LaLuNi4Ga2 in P-6m2 / HSE12s / elastic stiffness constant C33 126.9 GPa / elastic stiffness constant C44 25.61 GPa / νH 0.333 / longitudinal wave velocity of the polycrystalline aggregate 4.137 km s⁻¹ / aggregate shear-wave velocity VS 2.070 km s⁻¹ / elastic Debye temperature θD 269.8 K
Cs2ScCl5 in P4/mmm / PBEsol / elastic stiffness constant C33 54.35 GPa / elastic stiffness constant C44 6.21 GPa / νH 0.254 / longitudinal wave velocity of the polycrystalline aggregate 2.735 km s⁻¹ / aggregate shear-wave velocity VS 1.570 km s⁻¹ / elastic Debye temperature θD 160.1 K
TlRbLa2O4 in P-6m2 / r2SCAN / elastic stiffness constant C33 100.9 GPa / elastic stiffness constant C44 16.18 GPa / νH 0.332 / longitudinal wave velocity of the polycrystalline aggregate 4.098 km s⁻¹ / aggregate shear-wave velocity VS 2.055 km s⁻¹ / elastic Debye temperature θD 255.2 K
Ba2BiBr in R-3m, lattice fixed to that of Ba2BiI / r2SCAN / elastic stiffness constant C33 20.42 GPa / elastic stiffness constant C44 7.09 GPa / νH 0.253 / longitudinal wave velocity of the polycrystalline aggregate 2.299 km s⁻¹ / aggregate shear-wave velocity VS 1.322 km s⁻¹ / elastic Debye temperature θD 120.8 K